DFT results

| formula | system | method | remark | result |
|---|---|---|---|---|
| isolated slab with 6 metal-atom layers built from bulk ferroelectric Pca21 HfO2 in the (001) orientation | polar direction [001], 1×2 periodicity, adsorbed F⁻ (positive face) and F substituting for lattice O (negative face), each at 1 per 52 Å² cell | r²SCAN on r²SCAN+rVV10 geometries | not checked against measurements; includes the effect of the field from its faces' net charge | excess energy per surface area (mean of both faces, relative to the crystal and free HF and H2O at 0 K) 1.576 J/m²; energy relative to the bulk monoclinic (P21/c) phase and free HF and H2O at 0 K 491.2 meV per cation |
| fluorinated monoclinic ZrO2(-111), with 18.0 F per nm² | etch step *ZrF4 + HCl(g) → *ZrF4-Cl + H (on 1 O) (HCl splitting its H-Cl bond), at a site with one Zr that starts bonded to O at 1.97, O at 1.99, O at 2.24, F at 2.02, F at 2.07, F at 2.16 and F at 2.36 Å, 1.33 nm² cell | r²SCAN+rVV10 | the saddle may be that of another motion; the surface is metastable, as it has a lower form; charges from the smooth valence density | total Bader charge of the atoms that came from the gas (at the transition state) 0.14 e |
| low-density non-crystalline InGaZnO4 (mass density 5.53 g/cm³) | O atom (bonded to 1 In and 3 Zn; 2.37 Å from the defect) at an O vacancy holding one H (charge -1; as H on metal; the missing O was bonded to 1 In, 1 Ga and 2 Zn; nearest metals Zn at 1.9 Å, Ga at 1.9 Å, In at 2.3 Å, Zn at 2.4 Å and Ga at 3.5 Å) | DFT-r2SCAN | such values missed their lab check; a learned potential made the glass; it may ionize in a larger cell; metals trap two of the electrons, and in HSE06 such forms are almost never as stable as charge +1; the sign means little, as η is near 1 | quadrupole coupling C_Q of ¹⁷O 0.71 MHz; field-gradient asymmetry η 0.90 |
| amorphous Al2O3 with 7.2 F per nm², with adsorbed CF2 | not dissociated, surface concentration 0.90E14 cm-2 | r²SCAN+rVV10 | one small patch, and a learned potential made the glass; the surface is metastable, as it has a lower form; at best metastable, as a reacted form is lower in r2SCAN+rVV10 | net Bader charge on the adsorbate 0.01 e; vacuum level shift on adsorption -0.66 eV |